Calculated properties

A (110) film of InP (indium monophosphide) (~8 Å thick, outermost P replaced by As) was studied in HSE06 hybrid DFT, where its conduction band minimum below the vacuum level equals 3.61 eV. Within LAK, B2 PdMn (Pm-3m) is found to have a magnetic moment of 2.24 μB/atom. The (0 1 0) surface plane of NaY2ScS4 (C2/m, #12) (7.7 Å thick layer) was studied in PET-OMat-S (machine-learned potential), where its E_surf equals 0.90 J/m². A sheet of GeSb2SeTe3 (R3m) (1 layer) was studied in DFT-LDA, where its cleaving energy equals 0.39 J/m². Within DFT (PBEsol), the (0 1 0) surface plane of LiTaO3 (lithium metatantalate) (Cmcm, #63) (15.0 Å thick layer) is found to have an E_surf of 3.14 J/m². The (1 1 1) surface plane of fluorite-type nickel disilicide (15.6 Å thick layer) was studied in DFT (PBE), where its density of states N(E) averaged over approximately EF ± 0.2 eV equals 0.323 states/eV per atom. Within DFT (PBEsol), scheelite-type lead tungsten oxide (I41/a, #88) is found to have a one-third of the trace of the high-frequency dielectric tensor of 5.117, a long-wavelength index of refraction (isotropic average) of 2.262 and a birefringence Δn (ne − no) of -0.073. In the lab, it shows an electronic permittivity of 4.3 (single crystal, in the basal plane, 293 K, infrared reflectivity oscillator fit), a refractive index of 2.2 (single crystal, at 510 nm) and a size of the birefringence of 0.08 (stolzite, at 589 nm). Within vdW-DF-cx, the (1 0 0) surface plane of Mg2Cu2SnSb (Pmn21, #31) (6.5 Å thick layer) is found to have a theoretical Eg of 0.00 eV. HfMoN2 (P-6m2, #187) was studied in r2SCAN meta-GGA, where its density of states N(E) averaged over approximately EF ± 0.2 eV equals 0.404 states/eV per atom and its average band velocity magnitude at EF equals 4.588 10⁵ m/s. Within DFT (PBE), As substituting for Ge in SnGe (F-43m) (6.25% As) is found to have a density of states N(E) averaged over approximately EF ± 0.4 eV of 0.132 states/eV per atom. Neutral H at an interstitial site in B20 nickel monosilicide (P213, #198) (calculated in a cell of 32 atoms) was studied in DFT (PBEsol), where its density of states N(E) averaged over approximately EF ± 0.4 eV equals 0.369 states/eV per atom. Within DFT (PBEsol), B3P2N (Cmc21) is found to have a conduction-band effective mass of 0.37 mₑ. Within PBE+D3(BJ), a sheet of MoReS4 (Cm, #8) (1L nanosheet) is found to have a cleaving energy of 0.58 J/m². Within SCAN, the (11-20) surface plane of In2AlP2As (P3m1, #156) (6.1 Å thick layer) (remark: doubtful: it includes the strain energy of another functional's geometry) is found to have an E_surf of 0.75 J/m². Within r2SCAN meta-GGA, a Hg dopant on an In site (next to 4 N) in In4N3P (Pmm2, #25) (doped with 25% mercury) is found to have a cell length a of 3.585 Å, a cell length b of 7.529 Å, a lattice parameter c of 5.429 Å, an average distance from the dopant site to its 4 nearest neighbors of 2.335 Å and a lattice volume change on a per-atom basis of 3.144 %. Within DFT (PBE), a (10-10) film of ZnS (zinc monosulfide) (~10 Å thick, outermost S replaced by Se) is found to have an average nearest-neighbor distance ⟨dNN⟩ of 2.345 Å, a vertical height h between the lowest and highest atoms of 8.571 Å and a substituent–host NN distance in the slab of 2.344 Å.